According to band alignment in G0W0 (on r²SCAN's bands), Zn4TeS3 (110) in #215 (against: ZnTe) has an ionisation energy by G0W0 of 6.81 eV, an electron affinity by G0W0 of 4.16 eV, a barrier for electrons from ZnTe by G0W0 of -0.62 eV, a barrier for holes from ZnTe by G0W0 of 0.62 eV and a limiting barrier from ZnTe by G0W0 of -0.62 eV.